Relaxed structures from a DFT study of a C vacancy near the interface of SiO2 on the polar faces of 4H-SiC (model 3)

They can include metastable forms and reference structures, such as a clean host or a free molecule. Learned potentials proposed many of the starting structures, and made any amorphous part.

A periodic cell (C90H8O62Si119, charge -3, net moment 1 μB), relaxed in r2SCAN:
279
Lattice="11.0972 0 0 -0.4268 11.089 0 -0.2774 0.1456 26.3739" pbc="T T T"
C 3.309 7.447 0.527
C 4.141 4.477 0.586
C 0.064 0.026 0.746
C 8.055 0.771 0.672
C 5.051 1.513 0.685
C 10.148 2.988 0.735
C 7.15 3.745 0.674
C 1.169 5.189 0.734
C 6.335 6.689 0.736
C 5.537 9.627 0.66
C 1.977 2.158 0.758
C 9.312 5.942 0.775
C 0.35 8.144 0.75
C 8.54 8.966 0.817
C 2.447 10.386 0.804
Si 3.733 2.732 1.24
Si 9.801 1.238 1.295
Si 6.754 2.009 1.32
Si 8.868 4.222 1.33
Si 5.865 4.969 1.305
Si 2.88 5.718 1.254
Si 8.049 7.184 1.341
Si 5.034 7.92 1.286
Si 2.063 8.622 1.307
Si 4.21 10.872 1.275
Si 0.746 3.469 1.355
Si -0.09 6.433 1.359
Si 10.267 9.415 1.425
Si 7.202 10.163 1.379
Si 1.657 0.499 1.635
C 2.108 8.599 3.134
C 9.76 1.246 3.207
C 6.748 2.008 3.197
C 3.74 2.751 3.155
C 0.764 3.465 3.236
C 8.867 4.216 3.214
C 5.868 4.97 3.183
C 2.898 5.708 3.152
C -0.09 6.434 3.226
C 8.027 7.197 3.216
C 5.031 7.926 3.169
C 7.197 10.146 3.24
C 4.194 10.881 3.171
C 10.22 9.387 3.286
C 1.651 0.491 3.421
Si 8.465 2.485 3.847
Si 5.45 3.248 3.824
Si 2.473 3.993 3.832
Si 7.585 5.461 3.841
Si 4.584 6.213 3.824
Si 6.733 8.415 3.848
Si 3.751 9.158 3.845
Si 6.322 0.28 3.852
Si 3.368 1.038 3.897
Si 0.354 1.74 3.929
Si 10.583 4.716 3.868
Si 1.621 6.936 3.86
Si 9.736 7.669 3.891
Si 8.933 10.612 3.892
Si 0.885 9.761 3.968
C 6.334 0.295 5.737
C 8.462 2.489 5.738
C 5.459 3.274 5.716
C 2.464 4.029 5.73
C 7.562 5.458 5.73
C 4.566 6.237 5.713
C 1.557 7.008 5.717
C 6.695 8.424 5.735
C 3.684 9.227 5.701
C 3.396 1.11 5.765
C 0.372 1.725 5.802
C 10.574 4.708 5.755
C 9.659 7.629 5.764
C 8.943 10.601 5.776
Si 1.566 9.116 6.209
Si 6.735 2.023 6.349
Si 5.848 5.002 6.345
Si 4.932 7.986 6.344
Si 9.756 1.248 6.39
Si 3.752 2.811 6.37
Si 0.773 3.485 6.388
Si 8.865 4.232 6.358
Si 2.835 5.802 6.353
Si -0.094 6.467 6.369
Si 7.974 7.188 6.369
Si 7.189 10.134 6.365
Si 4.172 10.892 6.358
Si 1.731 0.47 6.473
Si 10.24 9.298 6.475
C 6.71 2.037 8.233
C 8.854 4.258 8.24
C 5.841 5.007 8.231
C 4.97 7.962 8.241
C 7.136 10.155 8.25
C 9.711 1.29 8.266
C 3.721 2.808 8.257
C 0.747 3.533 8.28
C 2.853 5.762 8.253
C -0.115 6.495 8.274
C 7.98 7.213 8.257
C 1.956 8.749 8.266
C 4.14 10.913 8.254
C 1.602 0.611 8.367
C 10.093 9.425 8.363
Si 7.137 3.777 8.842
Si 10.982 0.067 8.941
Si 7.997 0.794 8.857
Si 4.982 1.554 8.864
Si 2.027 2.316 8.941
Si 10.131 3.019 8.885
Si 4.13 4.53 8.888
Si 1.156 5.269 8.904
Si 9.278 5.995 8.884
Si 6.267 6.736 8.865
Si 3.232 7.511 8.86
Si 0.309 8.226 8.949
Si 8.411 8.934 8.928
Si 5.415 9.68 8.868
Si 2.425 10.418 8.92
C 7.983 0.79 10.729
C 7.139 3.778 10.711
C 6.285 6.732 10.748
C 4.97 1.555 10.752
C 2.028 2.323 10.85
C 10.121 3.019 10.773
C 4.131 4.52 10.792
C 1.15 5.264 10.813
C 9.289 5.998 10.775
C 3.264 7.464 10.81
C 8.421 8.932 10.824
C 5.418 9.671 10.762
C 2.434 10.428 10.829
C 10.965 0.085 10.853
C 0.306 8.224 10.884
Si 6.7 2.041 11.278
Si 1.588 0.583 11.442
Si 9.647 1.31 11.432
Si 0.717 3.541 11.423
Si 8.845 4.271 11.364
Si 5.863 5.007 11.354
Si 7.996 7.195 11.432
Si 4.99 7.937 11.377
Si 7.131 10.159 11.379
Si 4.147 10.909 11.387
Si 3.741 2.807 11.474
Si 2.848 5.732 11.462
Si -0.118 6.497 11.469
Si 2.021 8.716 11.489
Si 10.118 9.454 11.511
C 6.69 2.009 13.078
C 8.87 4.274 13.197
C 5.848 4.997 13.179
C 1.584 0.607 13.336
C 0.688 3.539 13.308
C 8.012 7.18 13.297
C 5.002 7.903 13.261
C 7.114 10.143 13.254
C 4.165 10.898 13.277
C 9.594 1.313 13.352
C 3.768 2.796 13.448
C 2.838 5.699 13.434
C -0.093 6.505 13.395
C 2.055 8.735 13.446
C 10.135 9.482 13.486
Si 6.298 0.354 13.758
Si 0.212 1.813 13.842
Si 6.731 8.375 13.809
Si 3.339 1.045 13.909
Si 8.239 2.656 13.901
Si 5.638 3.295 13.929
Si 10.487 4.777 13.896
Si 4.613 6.154 13.857
Si 2.373 3.931 14.034
Si 1.618 7.005 14.033
Si 9.664 7.703 13.992
Si 3.832 9.175 13.96
Si 8.757 10.681 13.983
Si 7.518 5.306 14.065
Si 0.779 10.009 14.063
C 7.098 3.571 15.16
O 6.388 0.514 15.39
O 6.687 8.296 15.447
O 3.407 0.863 15.543
O 0.079 1.877 15.467
O 4.763 5.975 15.489
H 9.634 7.653 15.48
O 10.278 4.837 15.55
O 4.192 9.146 15.611
O 8.437 10.698 15.632
O 2.047 3.651 15.691
O 1.738 7.168 15.693
O 0.994 10.251 15.728
H 7.129 3.644 16.239
Si 7.079 11.103 16.431
Si 1.011 2.656 16.519
Si 5.537 8.76 16.475
Si 2.385 0.179 16.581
Si 10.535 4.881 17.125
Si 4.701 6.069 17.075
Si 1.858 6.756 17.241
O 1.696 1.451 17.349
O 6.287 9.954 17.293
O 7.874 1.199 17.461
O 0.016 3.425 17.549
O 5.223 7.548 17.512
O 0.599 5.868 17.596
O 3.18 5.9 17.561
O 5.508 4.877 17.803
O 2.721 10.544 17.807
O 9.332 5.482 18.049
O 1.819 7.89 18.406
Si 7.588 1.66 18.95
O 7.044 3.182 19.033
Si 5.733 4.114 19.199
Si 9.651 6.27 19.45
O 10.512 7.664 19.448
Si 2.593 10.534 19.412
O 4.479 3.182 19.639
O 6.51 0.689 19.696
Si 0.921 8.232 19.715
O 8.986 1.572 19.772
O 3.843 9.614 19.91
O 1.17 9.843 19.854
O 8.203 6.673 20.031
O 3.09 0.935 20.065
O 5.991 5.227 20.345
O 10.452 5.186 20.374
O 5.918 7.889 20.494
Si 3.859 2.182 20.762
Si 6.79 6.56 20.788
Si 4.795 8.931 21.023
O 1.381 7.624 21.16
Si 6.279 0.604 21.308
Si 9.061 1.666 21.377
O 5.034 1.554 21.691
O 2.912 3.033 21.747
O 9.43 3.168 21.795
Si 10.362 4.48 21.822
O 5.578 10.161 21.753
O 10.137 0.641 21.994
O 7.613 1.224 21.983
O 3.846 8.091 22.013
O 2.792 5.674 22.059
Si 2.492 7.255 22.281
O 7.108 6.397 22.37
O 0.695 4.126 22.458
Si 2.3 4.24 22.627
O 9.627 5.527 22.782
O 8.78 9.622 23.249
Si 8.247 5.992 23.436
Si 9.528 11.049 23.448
O 2.056 7.573 23.837
O -0.1 11.034 24.105
O 2.721 4.175 24.196
O 8.695 7.272 24.291
Si 8.088 8.736 24.422
O 9.046 0.819 24.453
O 7.736 4.916 24.49
O 6.483 8.614 24.492
O 5.284 4.064 24.597
O 4.005 9.081 24.65
O 7.191 2.421 24.656
O 4.123 6.364 24.693
O 5.987 11.094 24.654
Si 3.223 7.693 25.029
Si 3.942 4.794 25.107
Si 7.618 0.978 25.206
Si 6.765 3.851 25.209
Si 5.415 9.662 25.191
Si 0.843 0.389 25.573
O 1.367 1.967 25.7
O 1.781 10.563 25.747
O 8.562 9.431 25.785
H 4.783 1.655 25.961
H 9.909 3.154 26.011
H 0.832 5.314 26.01
H 6.08 6.825 26.016
H 0.026 8.302 26.028
H 9.061 6.091 26.062

A periodic cell (C90H8O62Si119, charge -2), relaxed in r2SCAN:
279
Lattice="11.0972 0 0 -0.4268 11.089 0 -0.2774 0.1456 26.3739" pbc="T T T"
C 4.093 4.479 0.603
C 3.233 7.475 0.586
C -0.006 0.046 0.721
C 7.996 0.783 0.662
C 4.994 1.512 0.701
C 10.1 3.01 0.714
C 7.107 3.755 0.673
C 1.127 5.207 0.729
C 6.27 6.698 0.749
C 0.296 8.16 0.75
C 5.468 9.634 0.664
C 1.922 2.165 0.758
C 9.265 5.959 0.776
C 8.455 8.977 0.766
C 2.374 10.397 0.842
Si 3.678 2.731 1.25
Si 9.742 1.263 1.271
Si 6.703 2.017 1.315
Si 0.697 3.488 1.339
Si 8.825 4.237 1.323
Si 5.82 4.971 1.31
Si 2.834 5.726 1.27
Si 7.993 7.199 1.325
Si 4.973 7.933 1.308
Si 10.171 9.428 1.348
Si 4.144 10.872 1.294
Si -0.132 6.448 1.354
Si 1.978 8.647 1.385
Si 7.137 10.175 1.365
Si 1.573 0.515 1.639
C 9.704 1.281 3.177
C 6.698 2.013 3.196
C 3.688 2.736 3.173
C 0.724 3.495 3.224
C 8.831 4.233 3.208
C 5.833 4.967 3.193
C 2.865 5.714 3.171
C -0.118 6.452 3.225
C 7.981 7.209 3.205
C 4.969 7.938 3.2
C 10.078 9.404 3.167
C 7.124 10.162 3.223
C 4.125 10.874 3.203
C 1.985 8.648 3.256
C 1.555 0.511 3.429
Si 8.417 2.503 3.837
Si 5.407 3.241 3.825
Si 2.436 3.988 3.834
Si 7.558 5.476 3.834
Si 4.56 6.208 3.832
Si 6.698 8.433 3.842
Si 6.266 0.286 3.853
Si 3.282 1.014 3.907
Si 0.283 1.791 3.92
Si 10.546 4.74 3.86
Si 1.587 6.929 3.878
Si 9.703 7.7 3.866
Si 3.675 9.158 3.874
Si 8.855 10.65 3.861
Si 0.613 9.823 3.971
C 6.285 0.282 5.743
C 8.417 2.526 5.734
C 5.423 3.248 5.724
C 2.465 3.982 5.737
C 7.585 5.499 5.728
C 4.59 6.214 5.728
C 9.782 7.741 5.726
C 6.715 8.441 5.732
C 8.922 10.673 5.716
C 3.265 1.002 5.792
C 0.291 1.86 5.788
C 10.563 4.755 5.753
C 1.63 6.874 5.758
C 3.655 9.166 5.768
Si -0.322 9.575 6.224
Si 6.714 2.015 6.343
Si 8.862 4.254 6.346
Si 5.876 4.989 6.341
Si 8.073 7.255 6.337
Si 7.228 10.157 6.34
Si 9.709 1.278 6.359
Si 3.713 2.739 6.372
Si 0.75 3.538 6.383
Si 2.899 5.7 6.374
Si -0.1 6.491 6.362
Si 4.991 7.947 6.364
Si 4.135 10.875 6.383
Si 1.472 0.531 6.474
Si 1.899 8.614 6.475
C 6.736 2.022 8.235
C 8.89 4.258 8.238
C 5.889 4.995 8.235
C 8.056 7.224 8.233
C 7.197 10.15 8.242
C 9.74 1.288 8.256
C 3.754 2.777 8.261
C 0.781 3.531 8.284
C 2.91 5.724 8.276
C -0.064 6.491 8.276
C 5.039 7.938 8.259
C 10.245 9.453 8.28
C 4.181 10.891 8.273
C 1.635 0.599 8.377
C 2.089 8.654 8.373
Si 8.039 0.787 8.849
Si 7.178 3.758 8.828
Si 6.351 6.73 8.847
Si -0.075 0.06 8.934
Si 5.021 1.536 8.869
Si 2.064 2.304 8.939
Si 10.167 3.009 8.866
Si 4.18 4.494 8.884
Si 1.199 5.256 8.908
Si 9.331 5.996 8.864
Si 3.346 7.438 8.938
Si 0.36 8.219 8.948
Si 8.535 8.947 8.85
Si 5.483 9.663 8.868
Si 2.475 10.404 8.928
C 8.028 0.78 10.735
C 7.187 3.762 10.701
C 6.352 6.725 10.741
C 5.018 1.541 10.765
C 10.174 3.003 10.76
C 4.177 4.496 10.789
C 1.202 5.255 10.823
C 9.346 5.992 10.764
C 8.495 8.92 10.813
C 5.474 9.657 10.768
C 2.481 10.414 10.834
C -0.09 0.083 10.867
C 2.074 2.313 10.858
C 3.339 7.43 10.859
C 0.365 8.215 10.891
Si 6.747 2.028 11.28
Si 8.907 4.258 11.304
Si 5.905 4.998 11.301
Si 1.632 0.574 11.445
Si 9.693 1.303 11.426
Si 0.764 3.531 11.419
Si 8.058 7.179 11.415
Si 5.059 7.926 11.389
Si 7.191 10.143 11.371
Si 4.198 10.895 11.391
Si 3.788 2.79 11.473
Si 2.901 5.707 11.478
Si -0.061 6.491 11.465
Si 2.079 8.699 11.496
Si 10.179 9.449 11.509
C 6.743 2.011 13.099
C 8.932 4.269 13.136
C 5.885 5.002 13.127
C 1.636 0.602 13.341
C 0.733 3.532 13.311
C 5.062 7.896 13.274
C 7.172 10.123 13.262
C 4.22 10.893 13.285
C 9.637 1.316 13.365
C -0.038 6.497 13.398
C 8.058 7.127 13.36
C 2.11 8.731 13.448
C 3.823 2.794 13.469
C 2.891 5.686 13.452
C 10.182 9.473 13.493
Si 6.353 0.344 13.768
Si 0.265 1.806 13.849
Si 6.774 8.367 13.842
Si 3.391 1.035 13.926
Si 8.311 2.669 13.861
Si 5.676 3.315 13.894
Si 10.538 4.772 13.891
Si 7.565 5.285 13.878
Si 4.66 6.154 13.859
Si 1.673 7.005 14.04
Si 9.741 7.697 14.019
Si 3.884 9.171 13.968
Si 8.807 10.675 14
Si 2.416 3.927 14.052
Si 0.832 10.003 14.072
C 7.193 3.747 15.114
O 6.464 0.558 15.394
O 0.118 1.87 15.469
O 10.239 4.834 15.532
O 4.871 5.959 15.48
H 9.719 7.656 15.505
O 6.74 8.266 15.476
O 3.454 0.852 15.557
O 4.251 9.144 15.613
O 8.483 10.692 15.645
O 2.075 3.649 15.699
O 1.779 7.193 15.69
O 1.034 10.251 15.731
H 7.2 3.741 16.199
Si 1.039 2.653 16.53
Si 5.581 8.749 16.495
Si 7.129 11.108 16.451
Si 2.422 0.175 16.596
Si 10.536 4.879 17.112
Si 4.732 6.057 17.071
Si 1.877 6.757 17.238
O 6.325 9.956 17.29
O 1.732 1.453 17.353
O 7.915 1.207 17.473
O 0.023 3.425 17.531
O 0.613 5.862 17.54
O 3.202 5.893 17.515
O 5.252 7.534 17.519
O 5.521 4.852 17.786
O 2.742 10.53 17.819
O 9.337 5.485 18.03
O 1.831 7.86 18.425
Si 7.603 1.662 18.967
O 7.039 3.176 19.028
Si 5.721 4.096 19.195
Si 9.63 6.262 19.449
O 10.505 7.646 19.431
Si 2.585 10.524 19.426
O 4.463 3.163 19.612
O 6.526 0.676 19.691
Si 0.91 8.218 19.72
O 8.995 1.604 19.793
O 1.154 9.832 19.835
O 3.83 9.605 19.93
O 8.173 6.662 20.01
O 3.064 0.93 20.067
O 5.957 5.221 20.329
O 10.423 5.171 20.366
O 5.89 7.872 20.527
Si 3.841 2.18 20.754
Si 6.767 6.541 20.79
Si 4.774 8.926 21.055
O 1.356 7.626 21.17
Si 6.271 0.601 21.305
Si 9.046 1.691 21.402
O 5.021 1.55 21.67
O 2.91 3.053 21.734
O 9.398 3.194 21.833
Si 10.35 4.494 21.833
O 5.571 10.161 21.757
O 10.114 0.657 22.011
O 7.59 1.243 21.982
O 3.811 8.11 22.049
O 2.771 5.692 22.087
Si 2.456 7.269 22.311
O 0.686 4.122 22.448
O 7.098 6.34 22.362
Si 2.289 4.244 22.631
O 9.646 5.576 22.781
O 8.691 9.636 23.22
Si 8.244 5.976 23.438
Si 9.466 11.047 23.453
O 1.981 7.595 23.854
O -0.163 11.006 24.118
O 2.707 4.164 24.2
O 8.613 7.281 24.291
O 8.982 0.84 24.439
Si 7.985 8.74 24.38
O 7.784 4.862 24.479
O 6.378 8.601 24.457
O 5.277 4.172 24.594
O 7.076 2.41 24.656
O 4.025 6.4 24.745
O 3.91 9.107 24.676
O 5.927 11.085 24.651
Si 3.9 4.819 25.123
Si 3.125 7.728 25.07
Si 7.551 0.979 25.196
Si 6.739 3.866 25.204
Si 5.339 9.662 25.189
Si 0.792 0.388 25.572
O 1.339 1.959 25.697
O 8.437 9.465 25.733
O 1.713 10.54 25.784
H 4.72 1.639 25.976
H 9.864 3.191 25.991
H 0.809 5.341 26.003
H 5.998 6.841 26.028
H 0.051 8.301 26.026
H 9.03 6.11 26.063

A periodic cell (C90H8O62Si119), relaxed in r2SCAN:
279
Lattice="11.0972 0 0 -0.4268 11.089 0 -0.2774 0.1456 26.3739" pbc="T T T"
C 4.078 4.477 0.611
C 3.218 7.477 0.606
C 7.994 0.778 0.662
C 4.99 1.514 0.702
C 10.1 2.997 0.725
C 7.101 3.754 0.671
C 1.121 5.192 0.749
C 6.258 6.692 0.737
C 5.46 9.633 0.661
C -0.004 0.029 0.753
C 1.92 2.147 0.799
C 9.262 5.95 0.776
C 0.293 8.151 0.78
C 8.449 8.966 0.771
C 2.373 10.389 0.86
Si 9.737 1.25 1.267
Si 6.703 2.018 1.303
Si 3.677 2.733 1.254
Si 8.818 4.228 1.313
Si 5.808 4.966 1.297
Si 2.825 5.726 1.275
Si 7.978 7.185 1.303
Si 4.965 7.931 1.292
Si 7.125 10.17 1.345
Si 4.148 10.873 1.282
Si 0.693 3.471 1.355
Si -0.138 6.433 1.357
Si 1.972 8.65 1.406
Si 10.163 9.415 1.355
Si 1.573 0.488 1.67
C 9.704 1.264 3.189
C 6.702 2.016 3.194
C 3.687 2.742 3.179
C 0.723 3.468 3.248
C 8.831 4.225 3.208
C 5.821 4.968 3.187
C 2.847 5.725 3.191
C -0.126 6.438 3.24
C 7.957 7.19 3.191
C 4.961 7.937 3.189
C 10.059 9.38 3.199
C 7.109 10.152 3.213
C 4.134 10.883 3.197
C 1.969 8.671 3.314
C 1.562 0.465 3.487
Si 6.271 0.295 3.838
Si 8.423 2.499 3.83
Si 5.412 3.246 3.821
Si 2.434 3.995 3.839
Si 7.543 5.456 3.822
Si 4.553 6.211 3.829
Si 9.662 7.651 3.828
Si 6.685 8.421 3.828
Si 8.817 10.642 3.821
Si 3.312 1.026 3.905
Si 0.293 1.754 3.933
Si 10.547 4.716 3.86
Si 1.574 6.95 3.892
Si 3.702 9.174 3.867
Si 0.564 9.798 4.024
C 6.331 0.307 5.731
C 8.466 2.508 5.729
C 5.461 3.269 5.72
C 2.464 4.031 5.742
C 7.576 5.467 5.72
C 4.584 6.229 5.728
C 9.691 7.646 5.717
C 6.725 8.425 5.724
C 8.857 10.648 5.711
C 3.397 1.085 5.78
C 0.376 1.696 5.812
C 10.595 4.721 5.755
C 1.595 7.066 5.784
C 3.789 9.207 5.753
Si 10.166 9.393 6.193
Si 6.748 2.033 6.346
Si 5.871 4.992 6.346
Si 8.001 7.188 6.348
Si 9.741 1.262 6.377
Si 3.765 2.809 6.378
Si 0.784 3.478 6.396
Si 8.878 4.242 6.351
Si 2.879 5.778 6.385
Si -0.088 6.474 6.381
Si 5.027 7.943 6.369
Si 7.167 10.145 6.351
Si 4.223 10.922 6.387
Si 1.78 0.459 6.487
Si 2.095 8.873 6.467
C 6.749 2.03 8.229
C 8.895 4.254 8.233
C 5.886 5 8.234
C 8.041 7.21 8.231
C 10.231 9.44 8.176
C 7.19 10.149 8.237
C 9.745 1.28 8.251
C 3.762 2.793 8.26
C 0.787 3.519 8.28
C 2.902 5.745 8.271
C -0.069 6.487 8.27
C 5.037 7.945 8.258
C 2.079 8.702 8.336
C 4.199 10.907 8.271
C 1.66 0.579 8.355
Si 7.18 3.765 8.834
Si -0.064 0.064 8.904
Si 8.038 0.79 8.855
Si 5.034 1.554 8.878
Si 2.074 2.308 8.94
Si 10.171 3.007 8.872
Si 4.178 4.509 8.893
Si 1.201 5.252 8.911
Si 9.324 5.988 8.872
Si 6.337 6.727 8.865
Si 3.338 7.451 8.931
Si 0.366 8.212 8.919
Si 8.5 8.931 8.856
Si 5.48 9.667 8.884
Si 2.502 10.421 8.96
C 8.03 0.782 10.728
C 7.188 3.767 10.698
C 6.348 6.729 10.743
C -0.082 0.071 10.825
C 5.023 1.549 10.763
C 2.076 2.31 10.845
C 10.176 3.002 10.752
C 4.173 4.506 10.787
C 1.201 5.256 10.812
C 9.345 5.993 10.757
C 3.33 7.445 10.841
C 0.365 8.226 10.85
C 8.502 8.922 10.792
C 5.476 9.662 10.769
C 2.495 10.421 10.84
Si 6.752 2.034 11.287
Si 8.908 4.258 11.308
Si 5.904 5 11.31
Si 1.637 0.575 11.444
Si 9.697 1.3 11.418
Si 0.765 3.531 11.419
Si 8.058 7.177 11.419
Si 5.055 7.932 11.395
Si 7.193 10.148 11.373
Si 4.209 10.905 11.406
Si 3.791 2.796 11.48
Si 2.898 5.716 11.481
Si -0.06 6.495 11.457
Si 2.079 8.709 11.498
Si 10.183 9.451 11.503
C 6.748 2.013 13.098
C 8.935 4.271 13.13
C 5.886 5.004 13.127
C 1.634 0.605 13.328
C 9.644 1.313 13.346
C 0.735 3.536 13.299
C 5.059 7.898 13.268
C 7.176 10.123 13.252
C 4.225 10.899 13.287
C 2.891 5.693 13.442
C -0.035 6.505 13.379
C 8.06 7.131 13.351
C 2.109 8.736 13.436
C 3.823 2.799 13.462
C 10.185 9.476 13.47
Si 6.359 0.347 13.774
Si 0.267 1.811 13.844
Si 6.772 8.368 13.841
Si 3.391 1.039 13.928
Si 8.317 2.67 13.86
Si 5.68 3.317 13.898
Si 10.541 4.779 13.888
Si 7.568 5.285 13.879
Si 4.66 6.156 13.867
Si 1.674 7.011 14.041
Si 9.744 7.702 14.011
Si 3.885 9.175 13.972
Si 8.811 10.675 13.995
Si 2.415 3.931 14.052
Si 0.833 10.009 14.069
C 7.199 3.748 15.112
O 6.481 0.561 15.391
O 0.111 1.879 15.457
O 10.236 4.85 15.519
O 4.873 5.954 15.479
H 9.726 7.67 15.494
O 6.737 8.263 15.468
O 3.447 0.852 15.551
O 4.255 9.148 15.606
O 8.491 10.69 15.631
O 2.069 3.652 15.687
O 1.78 7.204 15.681
O 1.03 10.257 15.717
H 7.207 3.743 16.198
Si 1.03 2.659 16.527
Si 5.582 8.749 16.497
Si 7.143 11.108 16.455
Si 2.416 0.178 16.6
Si 10.527 4.891 17.107
Si 4.731 6.054 17.076
Si 1.875 6.765 17.236
O 1.722 1.458 17.343
O 6.334 9.954 17.283
O 7.935 1.204 17.471
O 0.009 3.433 17.516
O 0.609 5.869 17.519
O 3.197 5.893 17.499
O 5.249 7.535 17.513
O 5.521 4.854 17.789
O 2.733 10.533 17.818
O 9.328 5.498 18.02
O 1.829 7.864 18.421
Si 7.613 1.661 18.966
O 7.042 3.171 19.014
Si 5.726 4.092 19.198
Si 9.617 6.272 19.445
O 10.502 7.649 19.423
Si 2.579 10.529 19.43
O 4.465 3.163 19.613
O 6.539 0.67 19.688
Si 0.904 8.222 19.717
O 9.003 1.605 19.795
O 1.149 9.834 19.836
O 3.825 9.609 19.929
O 8.163 6.678 20.002
O 3.061 0.935 20.067
O 5.97 5.21 20.337
O 10.403 5.175 20.362
O 5.865 7.862 20.522
Si 3.846 2.179 20.755
Si 6.761 6.544 20.785
Si 4.765 8.927 21.054
O 1.348 7.622 21.166
Si 6.277 0.594 21.3
Si 9.048 1.691 21.402
O 5.029 1.545 21.666
O 2.924 3.054 21.746
O 9.39 3.194 21.841
Si 10.343 4.494 21.826
O 5.572 10.155 21.759
O 10.127 0.668 22.023
O 7.6 1.224 21.989
O 2.776 5.697 22.104
O 3.798 8.126 22.063
Si 2.447 7.275 22.305
O 0.683 4.125 22.434
O 7.099 6.365 22.363
Si 2.284 4.246 22.622
O 9.645 5.567 22.793
O 8.697 9.64 23.232
Si 8.242 5.985 23.431
Si 9.473 11.052 23.452
O 1.969 7.596 23.859
O -0.163 10.999 24.139
O 2.681 4.167 24.208
O 8.622 7.278 24.304
Si 7.999 8.738 24.384
O 8.995 0.833 24.462
O 7.76 4.889 24.488
O 6.391 8.605 24.482
O 5.254 4.157 24.61
O 7.087 2.418 24.658
O 3.905 9.106 24.689
O 5.922 11.092 24.659
O 4.014 6.402 24.776
Si 3.877 4.814 25.117
Si 3.107 7.731 25.063
Si 7.554 0.983 25.183
Si 6.73 3.873 25.191
Si 5.338 9.663 25.178
Si 0.793 0.367 25.588
O 1.347 1.932 25.749
O 8.464 9.452 25.749
O 1.706 10.511 25.81
H 4.714 1.65 25.976
H 9.872 3.174 26.001
H 0.799 5.315 26.024
H 5.982 6.836 26.016
H 9.034 6.102 26.061
H 0.057 8.299 26.057
